Ge3Hf2SiN8 (C2, #5) | PET-MAD-S 1.6+D3(BJ) (machine-learned potential) | ΔEf: -0.88 eV/atom
NbTaLi2O6 (R3, #146) | DFT (r2SCAN) (remark: doubtful: it includes the strain energy of another functional's geometry) | ΔEf: -2.87 eV/atom
In5AlAs6 (Pmm2) | WC (remark: doubtful: it includes the strain energy of another functional's geometry) | ΔEf: -0.24 eV/atom
vacancy-ordered double perovskite Rb2TeBr6 (Fm-3m, #225) | PET-OMAD-S (machine-learned potential) | ΔEf: -1.18 eV/atom
CoTi3 (Pm-3m, #221) | DFT (r2SCAN) (remark: doubtful: it includes the strain energy of another functional's geometry) | ΔEf: 0.07 eV/atom
Pt6GeGaSi (P-6) | PET-MAD-S 1.6 (machine-learned potential) | ΔEf: -0.53 eV/atom
Nb3TaN4 (Pmm2, #25) | PET-OMAD-S (machine-learned potential) | ΔEf: -1.36 eV/atom
Sn3Fe8Ti4C (Pm-3m, #221) | DFT (LDA) | ΔEf: -0.16 eV/atom
Sn2Pb2SSe2Te (Pmmm) | DFT (LDA) | ΔEf: -0.41 eV/atom
AlScBiLaO6 (R3, #146) | MACE-MPA-0+D3(BJ) (machine-learned potential) | ΔEf: -3.06 eV/atom
AlIn6 (C2/m, #12) | DFT (LDA) (remark: doubtful: it includes the strain energy of another functional's geometry) | ΔEf: 0.09 eV/atom
Si5Ge4Sn (R3m, #160) | PET-OMAD-S (machine-learned potential) | ΔEf: 0.06 eV/atom
AlInSe3 (R32, #155) | DFT-PBE | ΔEf: -0.60 eV/atom
Sc2GaAlSe6 (R3) | DFT-PBE (remark: doubtful: it includes the strain energy of another functional's geometry) | ΔEf: -1.08 eV/atom
Al2GaInSb4 (P222, #16) | MACE-MPA-0 (machine-learned potential) | ΔEf: 0.04 eV/atom
Ti2Se2STe (P3m1, #156) | DFT (LDA) | ΔEf: -1.03 eV/atom
MoWSTe3 (Pmn2_1, #31) | PBE+D3(BJ) | ΔEf: -0.32 eV/atom
TiK2F6 (P-3m1, #164) | PET-MAD-S 1.6 (machine-learned potential) | ΔEf: -3.57 eV/atom
Al4Co3Ru (P4/mmm, #123) | SevenNet-0 (machine-learned potential) | ΔEf: -0.66 eV/atom
rutile-type SiO2 | DFT (r2SCAN) | ΔEf: -2.88 eV/atom [expt.: formation enthalpy -874.4 kJ/mol (stishovite, 298 K)]
WLiO3 (R-3c, #167) | RPBE (remark: doubtful: it includes the strain energy of another functional's geometry) | ΔEf: -1.95 eV/atom
Pt2STe (R3m), sheet, 1 layer | DFT (LDA) | ΔEf: -0.16 eV/atom
CsRb5Au2Ge8 (Pmm2) | DFT (LDA) | ΔEf: -0.32 eV/atom
InGa2Al2Sb5 (R3m) | PBE+D3 (remark: doubtful: it includes the strain energy of another functional's geometry) | ΔEf: -0.15 eV/atom
Au5CuSn6 (C2/m) | MACE-MPA-0 (machine-learned potential) | ΔEf: -0.16 eV/atom
CaCu5-type LaCu5 (P6/mmm) | DFT (r2SCAN) | ΔEf: -0.14 eV/atom [expt.: formation enthalpy -75.7 kJ/mol (298 K)]
Bi4S3Te3 (Cm, #8) | DFT-PBEsol | ΔEf: -0.27 eV/atom
In2O3 (Pbcn) | r2SCAN+D3(BJ)-ATM | ΔEf: -1.85 eV/atom [expt.: In2O3 (Ia-3): formation enthalpy -930.9 kJ/mol (298 K)]
wurtzite AlP (P63mc) | r2SCAN+rVV10 | ΔEf: -0.73 eV/atom [expt.: AlP (cubic, F-43m): formation enthalpy -164.4 kJ/mol (298 K)]
InAlNa2Si4O12 (C2, #5) | MACE-MPA-0 (machine-learned potential) | ΔEf: -2.72 eV/atom
Ti2SrBaO6 (I4mm, #107) | PW91 | ΔEf: -3.29 eV/atom
Ga5AlP6 (Cm) | DFT-PBEsol | ΔEf: -0.43 eV/atom